DFT results

crystal & system & method & remark & ¹⁷O quadrupolar coupling constant C_Q [MHz] \\
\hline
amorphous indium gallium oxide with an atomic In:Ga ratio of 1:1 & O atom (bonded to 5 In; 3.56 Å from the defect) at an O vacancy (charge 0; the missing O was bonded to 3 In and 1 Ga; nearest metals Ga at 1.6 Å, In at 2.1 Å, In at 2.3 Å, In at 2.6 Å and In at 3.2 Å) & HSE06 on r2SCAN geometries & such values missed their lab check; a learned potential made the glass & 2.02 \\